DFT results

| Compound | Symmetry | System | Functional | Remark | Surface formation energy [J/m²] |
|---|---|---|---|---|---|
| K2Ag2HfTe4 | C222 | (010) surface | r2SCAN+rVV10 | may be polar | 0.69 |
| β-WB | Cmcm | (150) surface | r²SCAN | - | 2.79 |